First-principles data

Formula & System & Method & Remark & Result \\
\hline
clean p(2×2) Si(100) with tilted (buckled) surface dimers and adsorbed W(CO)6 & molecular adsorption, coverage 0.85 nm⁻² & RPBE-D3//r2SCAN+rVV10 & the same calculation in r2SCAN+rVV10 missed its lab check; at best metastable, as a reacted form is lower in r2SCAN+rVV10 & adsorption energy, negative when adsorption is favourable -0.13 eV \\
HN(CH3)2(ads) on the mixed Mo–Si termination of tetragonal MoSi2(110) & - & r2SCAN+rVV10//rev-vdW-DF2 & the same calculation in rev-vdW-DF2 missed its lab check & surface binding energy of the adsorbate, E_b (negative if bound) -1.43 eV; formation energy relative to CH4(g), NH3(g) and H2(g) 0.68 eV \\